Q: What does transition-state theory on RPBE//r²SCAN+rVV10 give for the reaction O-H* + O-Zr(C5H5)(NMe2)2* → (O)2Zr(C5H5)(NMe2)* + HNMe2 (later ligand exchange; following O-H* + ZrCp(NMe2)3 → O-Zr(C5H5)(NMe2)2* + HNMe2; the grafted Zr is bonded to one O and one OH of the surface) on hydroxylated hexagonal La2O3(0001) at a coverage of 10.0 OH per nm² (1.20 nm² slab cell) (remark: r2SCAN+rVV10 missed its lab check on barriers; may be largely strain; other bonds change too; the products lie above the transition state; this method's largest rise lies between other states)?
A: The log k (base 10, s⁻¹) relative to the beginning of the reaction pathway, T = 100 °C is 10.5, the log k (base 10, s⁻¹) relative to the beginning of the reaction pathway, T = 200 °C is 11.0, the log k (base 10, s⁻¹) relative to the beginning of the reaction pathway, T = 300 °C is 11.4 and the log k (base 10, s⁻¹) relative to the beginning of the reaction pathway, T = 400 °C is 11.6.